PbSn₉ [C2], under 4 GPa pressure by PBE+D3(BJ) => density of states at the Fermi level 0.410 states/eV per atom
TaAlB₄ [Pmmm] by DFT (PBEsol) => density of states at the Fermi level 0.210 states/eV per atom, shear modulus (Hill average) 153.7 GPa, Young's modulus (Hill average) 382.4 GPa